{"formula": "vacant Al site near the interface of SiO2 on both polar faces of Al0.25Ga0.75N", "case": "3.9 Å into the Al0.25Ga0.75N from interface 2, the N face, (000-1), of Al0.25Ga0.75N against SiO2, at a site bonded to 4 N", "xc": "HSE", "remark": "one site in one model; a metastable level; the defect moves or rebonds away from this site; not converged with the cell's size; a broken-symmetry spin state; this method missed its lab check; includes rebonding", "vertical level above valence band of Al0.25Ga0.75N (charge +2 to +1) [eV]": 2.92, "relaxation energy after the vertical transition (charge +2 to +1) [eV]": 1.76, "mass-weighted displacement ΔQ between the charge states (+2/+1) [amu^½ Å]": 12.6}